Calculated properties

According to RPBE, CsCl-type RuSi [Pm-3m] (-4.5% uniaxial strain along [001], other dimensions held) has a lowest optical phonon at the zone centre (negative if imaginary) of 255.4 cm⁻¹.
According to PBEsol, the scandium gallium aluminum nitride Sc3Ga2AlN6 [Cm] has a mean distance from the Sc site to its 4 nearest neighbours of 2.081 Å.